{"formula": "rearranged form of amorphous Al2O3 with OH, then modified (added HCl: 0.9 per nm²)", "case": "recoil ejection of AlCl from the surface, kick along the outward normal to the group fragment of 1 Al and 1 Cl as a whole, which has 4 Al-O bonds to the surface and whose Al lies 2.50 Å below the highest atom, 1.11 nm² cell at 0 K", "xc": "r2SCAN molecular dynamics", "remark": "not checked against measurements; a learned potential made the glass", "outward kinetic energy left to the fragment of 1 Al and 1 Cl once it has escaped (estimated after a recoil of 22.19 eV) [eV]": 5.54}